Crystal	Case	Method	Remark	ΔE‡ from the separately adsorbed reactants [eV]
reaction Ru(cymene)(chd)* + O* → Ru(cyclo[CH2CHCHCHCHCH])(cymene)* + OH* on Ru(0001)	chd: 1,3-cyclohexadiene, cymene: p-cymene	r²SCAN+rVV10//rev-vdW-DF2	the same calculation in rev-vdW-DF2 missed its lab check	2.07
elementary step CH₂CCH₂* + O* → CH₂CCH* + OH* on Mo(111)	-	RPBE//rev-vdW-DF2	-	0.89